Computed values

With HSE06, we obtain for the (10-10) facet of Ti<sub>2</sub>GaN in P6<sub>3</sub>/mmc (5.2 Å thick film) (remark: doubtful: it includes the strain energy of another functional's geometry) a specific surface energy of 2.39 J m⁻².
Calculations on the (100) facet of AgCu<sub>4</sub>Al<sub>2</sub> in I4/mmm (7.5 Å thick film) with r2SCAN yield a specific surface energy of 1.64 J m⁻².
Calculations on the (110) facet of InGa<sub>2</sub>Sb<sub>3</sub> in Cmc2<sub>1</sub> (8.6 Å thick film) with PBEsol yield a specific surface energy of 0.43 J m⁻².
With HSE06, we obtain for the (10-10) facet of Mg<sub>3</sub>Y<sub>3</sub>PtSi<sub>2</sub> in P-62m (18.6 Å thick film) (remark: doubtful: it includes the strain energy of another functional's geometry) a specific surface energy of 1.36 J m⁻².
Calculations on the (010) facet of ordered Mg<sub>0.75</sub>Zn<sub>0.25</sub>O in Cm (8.2 Å thick film) with r2SCAN yield a specific surface energy of 1.46 J m⁻².
With r²SCAN+SOC, we obtain for the (11-20) facet of LaYBi<sub>2</sub> in R-3m (6.8 Å thick film) a specific surface energy of 1.02 J m⁻².
With MACE-MPA-0 (machine-learned potential), we obtain for the (110) facet of MoCr<sub>4</sub> in I4/m (9.1 Å thick film) a specific surface energy of 3.42 J m⁻².
With PBEsol, we obtain for the (001) facet of Rh<sub>8</sub>Co in I4/mmm (3.7 Å thick film) (remark: not the ground state) a specific surface energy of 2.80 J m⁻².
Calculations on the (0001) facet of Fe<sub>2</sub>Co<sub>2</sub>Ge in R-3m (12.4 Å thick film) with MACE-MPA-0 (machine-learned potential) yield a specific surface energy of 2.31 J m⁻².
Calculations on the (100) surface of CaZn3Al in I4mm (6.2 Å film) with HSE06 (remark: doubtful: it includes the strain energy of another functional's geometry) yield a specific surface energy of 0.96 J m⁻².
Calculations on the (11-20) facet of ordered Hg<sub>0.2</sub>Zn<sub>0.8</sub>S<sub>0.2</sub>Te<sub>0.8</sub> in R3m (4.3 Å thick film) with PBEsol yield a specific surface energy of 0.19 J m⁻².
Calculations on the (001) facet of Fe in Fm-3m (3.4 Å thick film) with PBEsol yield a specific surface energy of 2.81 J m⁻². In experiments on Fe (δ, Im-3m), the mean surface energy is 2.22 J/m² (high temperature, near melting point).
Calculations on the (10-10) facet of Sc<sub>6</sub>AgTe<sub>2</sub> in P-62m (20.2 Å thick film) with rMS-RPBEl (remark: doubtful: it includes the strain energy of another functional's geometry) yield a specific surface energy of 0.89 J m⁻².
With PET-OMat-S (machine-learned potential), we obtain for the (110) facet of W<sub>4</sub>B<sub>3</sub> in C2/m (11.8 Å thick film) a specific surface energy of 3.48 J m⁻².
Calculations on the (001) facet of TaW<sub>3</sub>Si<sub>8</sub> in C2/m (7.9 Å thick film) with PBEsol yield a specific surface energy of 2.56 J m⁻².
Calculations on the (010) facet of NaO<sub>3</sub> in Imm2 (13.5 Å thick film) with HSE06 (remark: doubtful: it includes the strain energy of another functional's geometry) yield a specific surface energy of 0.53 J m⁻².